DFT results

formula; symmetry; theory; result
BaPbCl4; P21/m; DFT (r2SCAN); electronic contribution to the dielectric constant 3.86
Ca2SbI; No. 166; r²SCAN+rVV10; mean atomic volume 34.2 Å³ per atom
Na2CdGeO4; No. 7; DFT (r2SCAN); ΔEf -1.77 eV atom⁻¹
ZrNb4; No. 139; DFT (r2SCAN); net magnetic moment μ 0.00 μB/atom
3R-ZrCl2; -; r²SCAN+rVV10; "crystallographic density Dx 4.19 g/cm^3; E_hull (compound itself excluded from the hull) -103 meV per atom; cohesion energy 4.91 eV atom⁻¹"
Cu3Si4P7; No. 44; DFT (r2SCAN); "crystallographic density Dx 3.49 g/cm^3; E_hull (compound itself excluded from the hull) 34 meV per atom; cohesion energy 4.09 eV atom⁻¹; DOS at EF 0.38 per eV per atom"
RbKO; No. 166; r²SCAN+rVV10; "shear modulus of elasticity 12.7 GPa; E-modulus 33.6 GPa"
Ti2AlB2; No. 187; r²SCAN, at 300 K with vibrations; mean atomic volume at T = 300 K (r²SCAN, lattice vibrations included) 12.13 Å³ per atom
Sc2Re3Al; No. 194; PBEsol, Reuss's bound at 300 K; BR (300 K, PBEsol) 187.9 GPa
SnWO4; No. 9; DFT (r2SCAN); "crystallographic density Dx 6.27 g/cm^3; cohesion energy 5.76 eV atom⁻¹"
CuCd2GaTe4; No. 121; hybrid DFT (HSE06); theoretical minimum direct band gap 1.34 eV
Sr2BiTaO6; No. 2; hybrid DFT (HSE06); ΔEf -2.58 eV atom⁻¹